Simulation summary

The etch step (*O)3SiF + HCl(g) → (*O)2SiClF + *OH (HCl breaking the Si-O back bond) on amorphous SiO₂ with 1.4 × 10¹⁴ free OH groups/cm² (at the Si that starts bonded to F at 1.58, O at 1.63, O at 1.63 and O at 1.65 Å, whose 1.65 Å bond breaks, 1.45 nm² cell) was studied in HSE06-D3(BJ)//r2SCAN+rVV10 (remark: one patch of a glass that a learned potential made; one site of one small amorphous model; other bonds change too; the surface is metastable, as it has a lower form), where its computed Eg of the thin slab at the TS, surface states included equals 6.03 eV and its computed band gap of the thin slab with adsorbed products, including surface states equals 6.98 eV. Ca-doped BaZrO₃ perovskite (2 Ca replacing Ba per 8 f.u.) (one quasi-random cell, stress-free, space group Pmm2, pseudocubic axes a ≤ b ≤ c) was studied in r2SCAN+rVV10 (remark: not checked against measurements; the perovskite cell's tilts and polarity may come from its cation order; includes local shifts around the defects), where its mean Zr polar displacement ⟨ua⟩ equals 0.000 Å, its polar displacement parallel to b averaged over zirconium sites equals 0.000 Å and its c component of the average Zr polar displacement equals 0.036 Å. F atom transfer from adsorbed SiHF to the Si-terminated C54-TiSi₂(111) surface, leaving SiH* was studied in rev-vdW-DF2 (remark: the surface itself rearranges), where its F-Si separation at the saddle point for the dissociating bond equals 2.15 Å, its abs(ν_imag) at the TS, rigid slab equals 172 cm⁻¹, its net Bader charge on the adsorbate in the activated complex equals -0.64 e and its ZPE correction to Ea,fwd equals -0.03 eV. Within ωB97M-V//ωB97X-D3(BJ), the gas-phase dissociative electron attachment e⁻ + InEt(hmds) → In(hmds) + C2H5⁻ (hmds: bis(trimethylsilyl)amido) (remark: not checked against measurements) is found to have an Eth (thermochemical, 0 K) of 0.80 eV. The reaction Hf(NMe2)4 → Hf(NMe2)3* + NMe2* (Hf(NMe2)4 = tetrakis(dimethylamido)hafnium) on bare Mo(110) (1.12 nm² cell, gas at 10 Pa) was studied in transition-state theory on optB88-vdW//r2SCAN+rVV10 (remark: r2SCAN+rVV10 missed its lab check on sticking probabilities; a higher saddle may lie on the way; with estimated vibrations), where its lg(k/s⁻¹) for the reaction starting from the adsorbed state, 250 °C equals 8.3. Within ωB97M-V//ωB97X-D3(BJ), the gas-phase dissociative ionization e⁻ + GaMe3(OMe2) → GaMe3 + Me2O⁺ + 2 e⁻ (remark: not checked against measurements) is found to have an Eth (thermochemical, 0 K) of 10.27 eV. the aqueous cleavage of the Si-Si bond of Si(OH)3-SiH3 (a cluster model of silicon) by HF (4 further explicit waters, etchant at 1 mol/L, associative path) was studied in DLPNO-CCSD(T)/CBS//B3LYP-D4 plus ωB97M-V/SMD solvation (remark: this method missed its lab check; the change with temperature is unreliable), where its log10(k_Eyring/s⁻¹) per bond at 80 °C with 1 mol/L etchant equals 0.0. an isolated neutral Ga–Cs atom pair (lowest electronic state found, relative to the separate atoms) was studied in scalar-relativistic Hartree-Fock (remark: not checked against measurements), where its pair potential V(r) at r = 0.7 Å equals 817.1 eV, its pair potential V(r) at r = 0.8 Å equals 497.7 eV, its pair potential V(r) at r = 0.9 Å equals 306.8 eV, its pair potential V(r) at r = 1 Å equals 195.6 eV, its pair potential V(r) at r = 1.1 Å equals 129.6 eV and its pair potential V(r) at r = 1.2 Å equals 88.75 eV.